DFT results

crystal, symmetry, theory, atomic volume at 300 K with phonon contributions (PBEsol) [Å3/atom]
cubic BaSr, "Pm-3m, #221", "PBEsol, at 300 K with vibrations", 56.11
monoclinic NiP3Si2, "Cm, #8", "PBEsol, at 300 K with vibrations", 17.07